Ge3SnSi2N8 (Pm) by HSE06 (remark: doubtful: it includes the strain energy of another functional's geometry) -> formation energy referenced to the P-6 phases of Ge3Si3N8 and Ge3Sn3N8 59.35 meV/atom